Calculated properties

Q: What does r²SCAN with a full core hole give for an O atom (neighbours Zn at 1.93 Å (which has 4 O), Zn at 2.04 Å (4 O), Zn at 2.07 Å (4 O), In at 2.18 Å (5 O)) in amorphous In-Zn oxide (In:Zn = 1:5) (defect-free, quenched sample 3, 1 eV broadening, energy scale calibrated to ZnO's measured peak) (remark: such values missed their lab check; a learned potential made the glass)?
A: The O K-edge XANES peak energy (peak 5 of 5) is 546.1 eV.

Q: What does r²SCAN with half a core hole give for an O atom (neighbours Ga at 1.84 Å (which has 4 O), Zn at 1.87 Å (3 O), Zn at 1.91 Å (4 O); 3.33 Å from the defect) at an O vacancy (charge 0; the missing O was bonded to 2 In and 1 Zn; nearest metals In at 1.9 Å, Zn at 2.3 Å, Zn at 2.6 Å, In at 2.7 Å and Zn at 3.2 Å) in a-In–Ga–Zn–O with cation ratio In:Ga:Zn = 2:1:2 (1 eV broadening, energy scale calibrated to ZnO's measured peak) (remark: such values missed their lab check; a learned potential made the glass; it may ionize in a larger cell)?
A: The O K-edge XANES peak energy (peak 5 of 6) is 543.0 eV and the O K-edge XANES peak energy (peak 6 of 6) is 546.6 eV.

Q: What does r²SCAN with a full core hole give for an O atom (neighbours In at 2.06 Å (which has 5 O), In at 2.08 Å (5 O), In at 2.08 Å (5 O); 2.52 Å from the defect) at an O vacancy (charge +2; the missing O was bonded to 4 In; nearest metals In at 2.4 Å, In at 2.4 Å, In at 2.4 Å, In at 2.5 Å and In at 3.1 Å) in amorphous In2O3 (1 eV broadening, energy scale calibrated to ZnO's measured peak) (remark: such values missed their lab check; a learned potential made the glass)?
A: The O K-edge XANES peak energy (peak 5 of 5) is 544.2 eV.

Q: What does r²SCAN with half a core hole give for an O atom (neighbours Ga at 1.88 Å (which has 5 O), Zn at 1.93 Å (4 O), In at 2.13 Å (5 O); 1.88 Å from the defect) at an O vacancy (charge +2; the missing O was bonded to 2 In and 1 Zn; nearest metals Zn at 2.2 Å, In at 2.3 Å, In at 2.9 Å, Ga at 3.0 Å and In at 3.6 Å) in a-In–Ga–Zn–O with cation ratio In:Ga:Zn = 10:1:1 (1 eV broadening, energy scale calibrated to ZnO's measured peak) (remark: such values missed their lab check; a learned potential made the glass)?
A: The O K-edge XANES peak energy (peak 5 of 5) is 547.1 eV.

Q: What does LAK with a full core hole on r²SCAN geometries give for an O atom (neighbours Ga at 1.81 Å (which has 4 O), Zn at 1.92 Å (4 O), Zn at 1.97 Å (4 O); 2.63 Å from the defect) at an O vacancy (charge +2; the missing O was bonded to 2 Ga and 2 Zn; nearest metals Ga at 2.0 Å, Zn at 2.4 Å, Ga at 2.8 Å, Zn at 2.9 Å and Zn at 3.3 Å) in a-In–Ga–Zn–O with cation ratio In:Ga:Zn = 1:4:1 (1 eV broadening, energy scale calibrated to ZnO's measured peak) (remark: such values missed their lab check; a learned potential made the glass)?
A: The O K-edge XANES peak energy (peak 5 of 6) is 542.5 eV and the O K-edge XANES peak energy (peak 6 of 6) is 545.8 eV.